- theta-aluminium oxide (C2/m), aluminum-site vacancy, charge -1, spin 1, on the Al site with 4 O at a mean 1.77 Å, about C2h symmetry, nucleus: Al with 4 O at 1.73 to 1.80 Å, 3.2 Å from the atom with the most spin, mean of 2 alike: r²SCAN on HSE06 geometries (remark: the sign means little, as η is near 1) ²⁷Al quadrupolar coupling constant -5.07 MHz